According to ωB97M-V//ωB97X-D3(BJ), the oxidative addition reaction RhH(PF₃)₃ + Si₂H₆ → RhH(SiH₃)₂(PF₃)₃ in the gas phase has a quantum tunnelling correction factor at 100 °C from the Eckart model for the highest transition state of 1, a quantum tunnelling correction factor at 200 °C from the Eckart model for the highest transition state of 1, a quantum tunnelling correction factor at 300 °C from the Eckart model for the highest transition state of 1 and a quantum tunnelling correction factor at 400 °C from the Eckart model for the highest transition state of 1.